Simulation summary

Crystal & Symmetry & Functional & Remark & Result \\
\hline
Nb5Al & No. 65 & PET-MAD-S 1.6 (machine-learned potential) & - & GH 46.61 GPa; polycrystalline Young's modulus (Hill) 126.1 GPa; Poisson's ratio (Hill) 0.353; polycrystalline longitudinal sound velocity 5.169 km/s; vt (polycrystal) 2.465 km/s; elastic-constant Debye temperature TD 316.5 K \\
Y2Ir4RhB4 & No. 69 & SevenNet-0 (machine-learned potential) & - & GH 54.05 GPa; polycrystalline Young's modulus (Hill) 149.2 GPa; Poisson's ratio (Hill) 0.381 \\
MnPt4CoNi3 & No. 44 & SevenNet-0 (machine-learned potential) & - & GH 54.98 GPa; polycrystalline Young's modulus (Hill) 151.4 GPa; highest Γ-point phonon frequency of the simulation cell 242.5 cm-1; ΔH_mix relative to MnPt4Ni4 (I4/mmm) and MnPt4Co4 (I4/mmm) -2.450 meV per atom; Poisson's ratio (Hill) 0.377; polycrystalline longitudinal sound velocity 4.335 km/s \\
Al2B2PSbAs2 & P1 & PET-MAD-S 1.6 (machine-learned potential) & - & GH 53.59 GPa; polycrystalline Young's modulus (Hill) 131.8 GPa; highest Γ-point phonon frequency of the simulation cell 614.9 cm-1; ΔH_mix relative to Al2B2PAs3 (Cm) and Al2B2PSb3 (Cm) 53.08 meV per atom; Poisson's ratio (Hill) 0.229; Vickers hardness (empirical model) 8.093 GPa \\
Ag2HgGeTe3S & P1 & PET-OMAD-S (machine-learned potential) & - & GH 11.30 GPa; polycrystalline Young's modulus (Hill) 30.89 GPa; highest Γ-point phonon frequency of the simulation cell 320.1 cm-1; ΔH_mix relative to Ag2HgGeTe4 (I-4) and Ag2HgGeS4 (I-4) 10.75 meV per atom; Poisson's ratio (Hill) 0.367; polycrystalline longitudinal sound velocity 2.880 km/s \\
Hf2V3Fe & No. 194 & PET-OMat-S (machine-learned potential) & - & GH 37.17 GPa; polycrystalline Young's modulus (Hill) 103.0 GPa; C11 194.0 GPa; C12 120.4 GPa; C13 124.4 GPa; C33 231.9 GPa \\
AgZnAsO4 & I-4 & DFT (LDA) & doubtful: it relaxed to a cell whose proportions differ from the given one's by over 8% & GH 10.08 GPa; polycrystalline Young's modulus (Hill) 28.00 GPa; C11 88.04 GPa; C12 72.03 GPa; C13 47.92 GPa; C33 34.02 GPa \\
Ta2Ir5RuSi4 & I4/mmm & DFT-PBEsol & - & GH 132.6 GPa; polycrystalline Young's modulus (Hill) 345.1 GPa; highest Γ-point phonon frequency of the simulation cell 442.1 cm-1; ΔH_mix relative to TaRu3Si2 (P4/mmm) and TaIr3Si2 (P4/mmm) -66.91 meV per atom; Poisson's ratio (Hill) 0.301; polycrystalline longitudinal sound velocity 5.474 km/s \\
In4AlP3Sb2 & No. 44 & MACE-MPA-0 (machine-learned potential) & - & GH 23.89 GPa; polycrystalline Young's modulus (Hill) 62.89 GPa; highest Γ-point phonon frequency of the simulation cell 341.2 cm-1; Poisson's ratio (Hill) 0.316; Vickers hardness (empirical model) 3.607 GPa; polycrystalline longitudinal sound velocity 4.314 km/s \\
Y2Pd6Sb3 & P-62m & MACE-MPA-0 (machine-learned potential) & - & GH 17.60 GPa; polycrystalline Young's modulus (Hill) 49.05 GPa; C11 94.07 GPa; C12 74.09 GPa; C13 58.64 GPa; C33 118.2 GPa \\
RuPb2 & No. 136 & PET-MAD-S 1.6 (machine-learned potential) & - & GH 34.29 GPa; polycrystalline Young's modulus (Hill) 89.37 GPa; Poisson's ratio (Hill) 0.303 \\
Pd4Ni2Pt3 & No. 42 & PET-OMat-S (machine-learned potential) & - & GH 58.97 GPa; polycrystalline Young's modulus (Hill) 160.4 GPa; highest Γ-point phonon frequency of the simulation cell 202.0 cm-1; ΔH_mix relative to Pd4Ni5 (I4/mmm) and Pd4Pt5 (I4/mmm) -20.15 meV per atom; Poisson's ratio (Hill) 0.360; polycrystalline longitudinal sound velocity 4.333 km/s \\